DFT results

Calculations on substitutional Al on the Hg site (next to 2 Se and 2 Te) in monoclinic Hg$_{2}$Zn$_{4}$SeTe$_{5}$ (space group #8) (1/6 substitution) with HSE06 (remark: doubtful: it includes the strain energy of another functional's geometry) yield an energy of substitution of 0.14 eV. Calculations on orthorhombic Ta$_{3}$MoSi$_{2}$ (space group #42) with r²SCAN yield an E$_{f}$ of -0.53 eV atom⁻¹. Calculations on orthorhombic Rh$_{3}$CoRu$_{3}$Ti (space group #25) with PBEsol yield a total magnetic moment per atom of 0.14 Bohr magnetons per atom. With optB86b-vdW, we obtain for a neutral S-on-Se antisite in Sb4SSeTe4 (space group R3m) (40-atom cell, from the pure elements) (remark: doubtful: it includes the strain energy of another functional's geometry) a ΔE$_{f}$ of -0.01 eV. With PBEsol, we obtain for substitutional Te on the Sb site in enargite-type Cu$_{3}$SbS$_{4}$ (1/4 substitution) an energy of substitution of 0.67 eV. Calculations on a (110)-oriented cubic CaZnSn surface (space group #216) (t$_{film}$ = 9.3 Å) with r²SCAN yield an ionization energy of 3.62 eV. With LDA, we obtain for tetragonal MoGeO$_{4}$ (space group #109) a density of states within about 0.4 eV of the Fermi energy of 0.580 states/eV per atom and a maximum atom-resolved spin moment of 0.000 μB. Calculations on tetragonal Zr$_{4}$RhGa (space group #97) with PET-OMat-S (machine-learned potential) yield a mean atomic volume of 20.0 Å^3/atom. Calculations on tetragonal Ti$_{2}$TaSn (space group #131) with HISS yield a density of states within about 0.4 eV of the Fermi energy of 1.003 states/eV per atom. With r2SCAN+SOC, we obtain for the neutral S vacancy (site 3 of 5) in trigonal Hf$_{2}$Zr$_{2}$NbS$_{10}$ (space group #164) (cell size N$_{atoms}$ = 45) a density of states within about 0.4 eV of the Fermi energy of 0.360 states/eV per atom. Calculations on rhombohedral Ca$_{4}$S$_{3}$ (space group #166) with r2SCAN+D3(BJ)-ATM yield an E$_{f}$ of -2.15 eV atom⁻¹. Calculations on the (110) surface of Ag2Cu3Al8 (space group Cmmm) (20.5 Å film) with r2SCAN+SOC yield a surface energy σ of 1.13 J/m2. With PBEsol, we obtain for a (001) film of yttrium monosulfide (YS) (ca. 11 Å thick, outermost yttrium exchanged for manganese) an average distance from each atom to its closest neighbor of 2.508 Å, a vertical height h between the lowest and highest atoms of 8.223 Å and a distance from a substituent to the closest unsubstituted atom of the slab of 2.404 Å. Calculations on a (110)-oriented tetragonal Mg$_{2}$ZrRh surface (space group #99) (t$_{film}$ = 6.9 Å) with PBEsol yield a WF of 3.86 eV. With LDA, we obtain for substitutional I on the Te site in rock salt indium monotelluride (1/16 substitution) (remark: doubtful: it includes the strain energy of another functional's geometry) an energy of substitution of -0.16 eV. Calculations on rhombohedral Ti$_{2}$Mo$_{5}$ (space group #166) with EAM (force field) yield a Hill shear modulus of 95.44 GPa, a Hill-averaged Young's modulus of 246.5 GPa, a second-order elastic constant C$_{11}$ of 331.4 GPa, a second-order elastic constant C$_{12}$ of 134.2 GPa, a second-order elastic constant C$_{13}$ of 126.5 GPa and a second-order elastic constant C$_{33}$ of 334.1 GPa. With HSE06, we obtain for the neutral Zn vacancy in trigonal zinc hexafluorotitanate (ZnTiF$_{6}$) (space group #163) (cell size N$_{atoms}$ = 48) a calculated largest energy gap near the Fermi level of 6.058 eV, a calculated energy separation between the highest filled and lowest empty states of 0.234 eV, a total magnetization of the cell of 2 μB and a maximum atom-resolved spin moment of 0.162 μB. With LDA, we obtain for a (10$\bar{1}$0)-oriented trigonal Ga$_{6}$SbAs$_{5}$ surface (space group #157) (t$_{film}$ = 18.2 Å) (remark: doubtful: it includes the strain energy of another functional's geometry) a surface energy σ of 0.70 J/m2. With HSE06, we obtain for tetragonal Li$_{2}$TlAsS$_{4}$ (space group #121) a calculated E$_{g}$ of 2.29 eV. With HISS, we obtain for a (100)-oriented orthorhombic CsRbTlSb surface (space group #44) (t$_{film}$ = 4.6 Å) a calculated E$_{g}$ of 1.19 eV. With PBEsol, we obtain for a neutral Ti vacancy (next to 3 C and 3 N) in Ti4NbCN4 (space group R-3m) (40-atom cell, from the pure elements) a ΔE$_{f}$ of 5.83 eV. With optB88-vdW, we obtain for the (010) surface of PdAg4Sn (space group C2/m) (4.3 Å film) a WF of 4.45 eV. Calculations on the (010) surface of MoIr5 (space group C2/m) (5.8 Å film) with HSE12+SOC yield a calculated E$_{g}$ of 0.00 eV. Calculations on a (010)-oriented monoclinic Bi$_{2}$InO$_{4}$F surface (space group #12) (t$_{film}$ = 3.4 Å) with HSE06 yield a CBM depth below vacuum of 2.65 eV. Calculations on tetragonal Ba$_{2}$Ca$_{2}$SbBiS (space group #107) with HSE06 yield a lattice parameter a of 5.268 Å, a c of 18.12 Å, a mass density of 4.738 g/cm3, an average distance from each atom to its closest neighbor of 3.025 Å and an avg. NN distance (Ba) of 3.140 Å. Calculations on the neutral Ga vacancy (site 4 of 4) in triclinic In$_{3}$Ga$_{4}$As$_{7}$ (space group #1) (28-atom simulation cell, with respect to the elemental phases) with N12 (remark: doubtful: it includes the strain energy of another functional's geometry) yield a ΔE$_{f}$ of 3.31 eV. With r²SCAN, we obtain for La3BiTe2 (space group C2/m) a density of states within about 0.4 eV of the Fermi energy of 0.593 states/eV per atom, a Hill shear modulus of 28.10 GPa, a Hill-averaged Young's modulus of 72.07 GPa, a ν$_{VRH}$ of 0.282, a speed of sound (longitudinal, polycrystalline) of 3.655 km/s and an isotropic aggregate V$_{S}$ of 2.013 km/s. Calculations on a (100)-oriented tetragonal CaFeIrP$_{2}$ surface (space group #119) (t$_{film}$ = 7.8 Å) with r²SCAN (remark: doubtful: the cells may differ in a second way, such as a distortion that only some of them made, so their differences needn't come from the stated change) yield a surface energy σ of 1.45 J/m2. With r²SCAN, we obtain for a neutral native Si interstitial in triclinic In$_{2}$SiO$_{5}$ (space group #2) (32-atom simulation cell, with respect to the elemental phases) a ΔE$_{f}$ of 3.36 eV. Calculations on monoclinic VHf$_{2}$NbC$_{4}$ (space group #12) with GAM yield a density of states within about 0.2 eV of the Fermi energy of 0.404 states/eV per atom. Calculations on neutral H at an interstitial site in hexagonal Mn$_{6}$Ga$_{5}$ (space group #194) (cell size N$_{atoms}$ = 44) with optPBE-vdW yield a density of states within about 0.4 eV of the Fermi energy of 0.844 states/eV per atom, a spin polarization ratio near the Fermi energy of -17.35 %, a total magnetization of the cell of 61.11 μB and a maximum atom-resolved spin moment of 2.840 μB. Calculations on substitutional Ti on the Cu site in L10 AuCu (space group #123) (1/16 substitution) with PET-MAD-S 1.6 (machine-learned potential) yield an energy of substitution of -0.63 eV.